dissociation of adsorbed (CH₃)₃CNH₂ into adsorbed (CH₃)₃CNH and H on NH-precovered Mo(110) (10.7 NH per nm²), cell cross-section 1.12 nm^2; rev-vdW-DF2; dTS(N-H), breaking bond: 1.54 Å; abs(ν_imag) at the TS, rigid slab: 1107 cm^-1; total net Bader charge of the adsorbed species in the TS geometry: -0.49 e; zero-point energy correction to the forward activation energy: -0.21 eV